Calculated properties

With HSE06, we obtain for MnFe3Ni2 [P4mm] an electronic density of states near the Fermi level (within about 0.4 eV) of 0.366 states/eV per atom, a spin polarisation near the Fermi level of -38.31 % and a highest spin moment of any atom of 3.736 μ_B.
Calculations on tetragonal Dy2Pd2Cd [P4/mbm, #127] with LDA yield an electronic density of states near the Fermi level (within about 0.2 eV) of 6.843 states/eV per atom, a spin polarisation near the Fermi level of -92.53 % and a highest spin moment of any atom of 4.674 μ_B.